DFT results

Formula; Space group; Functional; Result
ScPtZn2; Pmmn, #59; r²SCAN; "Sc-site Vzz 3.08 ×10²¹ V/m²; EFG asymmetry (Sc) 0.26; absolute value of the nuclear quadrupole coupling constant of scandium 16.4 MHz; highest zero-field quadrupole resonance frequency of the Sc nuclei 3.49 MHz; Zn-site Vzz -2.43 ×10²¹ V/m²; EFG asymmetry (Zn) 0.55"
ZnBeSe2; P-4m2, #115; r²SCAN; "ratio of bulk modulus to shear modulus 1.78; longitudinal sound velocity 5.09 km/s; speed of sound (transverse waves) 2.88 km/s; average elastic wave velocity vm 3.21 km/s; θ_Debye 352 K; minimum lattice thermal conductivity 0.82 W/m·K"
HfCoIn5; P4/mmm, #123; r²SCAN; "Hf 5d orbital occupancy per atom 3.3; barycentre of the filled part of the Hf 5d band referenced to the Fermi energy -2.54 eV; Co 3d orbital occupancy per atom 8.1; barycentre of the filled part of the Co 3d band referenced to the Fermi energy -1.49 eV; In 5s orbital occupancy per atom 1.0; barycentre of the filled part of the In 5s band referenced to the Fermi energy -6.30 eV"
NaAgCdSe2; P3m1, #156; r2SCAN+SOC; "magnitude of the valence-band spin splitting 0.00 meV; SOC-induced conduction-band spin splitting 0.00 meV; SOC-induced spin-splitting parameter α (conduction band) 0.10 eV Å"